Crystal  Space group  System  Theory  Remark  Result
ordered AgGaS₀.₅Se₁.₅  #5  -  HISS  -  theoretical electronic band gap 2.04 eV
TiPt  #62  (001)-oriented surface, 10.9 Å thick film  DFT (PBEsol)  -  near-Fermi-level density of states (DOS, window half-width ≈ 0.2 eV) 0.889 states/eV per atom
Pb₂CdS₂Se  #1  (010)-oriented surface, 8.4 Å thick film  GAM  -  theoretical smallest direct gap 1.306 eV
Y₆MoO₁₂  #148  titanium incorporated on the yttrium sublattice, 1-in-12 replacement  DFT (PBEsol)  -  substitution energy 1.49 eV
TiV₂C  #63  (010)-oriented surface, 8.6 Å thick film  rMS-RPBEl  -  E_vac − EF 3.73 eV
GaAl₆N₃P₄  #160  neutral antisite phosphorus on the nitrogen sublattice (next to 3 Al and 1 Ga), 42-atom supercell, elemental reference states  DFT (r2SCAN)  -  defect formation energy -0.22 eV
ordered SrMg₀.₂₅Zn₀.₇₅  #25  neutral antisite magnesium on the strontium sublattice (next to 7 Zn), 32-atom supercell  DFT (r2SCAN)  -  near-Fermi-level density of states (DOS, window half-width ≈ 0.4 eV) 0.806 states/eV per atom
MgHf₂Ti₃Ni₆  #71  -  DFT (PBEsol)  -  E_f -0.39 eV atom⁻¹
Nb2MoZn  P4/mmm  (110) surface, 6.9 Å film  r2SCAN+SOC  doubtful: it includes the strain energy of another functional's geometry  surface formation energy 2.35 J m-2
MoWCo3Pt4  Cm  -  DFT (LDA)  -  near-Fermi-level density of states (DOS, window half-width ≈ 0.4 eV) 0.986 states/eV per atom; spin polarization P close to the Fermi level -29.92 %; highest spin magnetic moment among all atomic sites 0.957 μB
Ag₇Cu₃  #99  (110)-oriented surface, 4.0 Å thick film  DFT (r2SCAN)  -  near-Fermi-level density of states (DOS, window half-width ≈ 0.2 eV) 0.313 states/eV per atom
Zr₈Au  #139  (001)-oriented surface, 8.4 Å thick film  DFT (r2SCAN)  -  mean NN distance 2.993 Å; height difference between the highest and lowest nuclei in the film 6.488 Å; separation of the closest pair of atoms 2.934 Å
Ta₂MoRh₉  #123  neutral vacant rhodium site (site 4 of 4), 48-atom supercell  DFT (r2SCAN)  -  mean radial displacement of the defect's first coordination shell (positive outward) -0.046 Å; maximum host-atom displacement Δr_max 0.101 Å
AuSnSb  #61  -  PET-OMAD-S (machine-learned potential)  -  average volume per atom 24.7 Å^3/atom
Rb₂CuAuCl₂Br₄  #139  (100)-oriented surface, 14.8 Å thick film  HISS  -  theoretical smallest direct gap 1.425 eV
RbKMg2BiSb  Imm2  -  DFT (PBEsol)  -  B0 22 GPa
Rh₂AgZn₃  #65  -  vdW-DF3-opt1  -  near-Fermi-level density of states (DOS, window half-width ≈ 0.2 eV) 0.166 states/eV per atom
α-cristobalite GeO2  P41212  (001) surface, 9.0 Å film  hybrid DFT (HSE06)  -  ionisation energy 9.18 eV
ScV2  I4/mmm  (110) surface, 4.5 Å film  DFT (r2SCAN)  -  mean NN distance 2.526 Å; height difference between the highest and lowest nuclei in the film 3.867 Å; separation of the closest pair of atoms 2.394 Å
Ti₄As₃  #220  neutral vacant arsenic site, arsenic-rich, 28 atoms/cell  DFT (PBEsol)  -  defect formation energy 2.97 eV
ordered Ga₀.₅Al₀.₅As₀.₈₇₅Sb₀.₁₂₅  #8  germanium incorporated on the aluminum sublattice (site 4 of 4), 1-in-8 replacement  TM  doubtful  total magnetization of the cell 0.078 μB; highest spin magnetic moment among all atomic sites 0.011 μB
K₂TlPO₄  #44  (100)-oriented surface, 11.3 Å thick film  HISS  -  ionisation energy 6.09 eV
W₅Mo₇  #12  (100)-oriented surface, 20.0 Å thick film  EAM (force field)  -  surface formation energy 2.40 J m-2
Hf₅Ga₂C₃  #2  neutral vacant hafnium site (site 3 of 3), 30-atom supercell  DFT (r2SCAN)  -  near-Fermi-level density of states (DOS, window half-width ≈ 0.4 eV) 0.270 states/eV per atom